Computed values

1. O interstitial in a TiN(001)/monoclinic HfO2(010)/TiN(001) stack containing 7.5 additional O per nm², electrode outer plane, interface 1, 9.4×10¹³/cm²: LAK (remark: one site in one model; the defect moves or rebonds away from this site; includes a wider rearrangement of the stack; only its sign was checked against measurements) shift of the electron barrier (positive if the effective work function rises) -0.01 eV